Computed values

Formula, System, Functional, Remark, ΔEf w.r.t. 0.25 SrTiO₃ + 0.75 BaZrO₃ (both perovskite) [meV per formula unit]
perovskite SrTiO₃ with 6 Sr replaced by Ba and 6 Ti by Zr in a supercell of 8 formula units, "one quasi-random cell, stress-free", r²SCAN+rVV10, not checked against measurements, 121.1